DFT results

| compound | system | functional | remark | Hirshfeld charge of the rhodium atom in the product [e] |
|---|---|---|---|---|
| gas-phase reaction of the precursor Rh(hfac)(CO) with the co-reactant H2O, giving RhH(hfac)(OH)(CO) by oxidative addition | hfac: hexafluoroacetylacetonate | ωB97X-D3(BJ) | a species has a lower, rearranged form | 0.47 |